DFT results

We ran PET-OMat-S (machine-learned potential) on Ni1 Ru1 Si2 (P4/mmm) and found that its ΔH_f is -0.43 eV per atom.
When Li2 Nb1 O6 Sb1 (R-3) is calculated with rSCAN (remark: doubtful: it includes the strain energy of another functional's geometry), the ΔH_f is -2.30 eV per atom.
When Be1 Br1 Cl1 (Ima2) is calculated with LDA (remark: doubtful: it includes the strain energy of another functional's geometry), the ΔH_f is -1.45 eV per atom.
We ran MACE-MPA-0 (machine-learned potential) on Mg4GeSiO8 (Ima2) and found that its ΔH_f is -2.70 eV per atom.
When As1 Br1 Nb1 (Cm) is calculated with r2SCAN (remark: doubtful: it includes the strain energy of another functional's geometry), the ΔH_f is -0.57 eV per atom.
When Mo1 Na2 O4 (Fd-3m) is calculated with r2SCAN (remark: doubtful: it includes the strain energy of another functional's geometry), the ΔH_f is -2.29 eV per atom. As measured, Mo1 Na2 O4 (Fd-3m) has a formation enthalpy of -1468.1 kJ/mol, or -2.1737 eV/atom (298 K).
We ran LDA on S4 Sn1 Zr1 (P2/m) (remark: doubtful: it includes the strain energy of another functional's geometry) and found that its ΔH_f is -1.01 eV per atom.
We ran r2SCAN+SOC on InAl3As3Sb (Cm) (remark: doubtful: it includes the strain energy of another functional's geometry) and found that its ΔH_f is -0.46 eV per atom.
When Al2 Mg1 O8 Sc2 Zn1 (Imm2) is calculated with PBEsol, the ΔH_f is -3.01 eV per atom.
When Hf2 S6 Zr1 (C2/m) is calculated with LDA (remark: doubtful: it includes the strain energy of another functional's geometry), the ΔH_f is -1.71 eV per atom.
We ran r2SCAN+D3(BJ) on Bi2 Cl1 I1 S2 (Pmn2_1) and found that its ΔH_f is -0.74 eV per atom.
We ran PET-OMat-S (machine-learned potential) on orthorhombic CuS (Cmcm) and found that its ΔH_f is -0.20 eV per atom. Measurements on CuS (P63/mmc) find a formation enthalpy of -53.1 kJ/mol, or -0.275 eV/atom (298 K).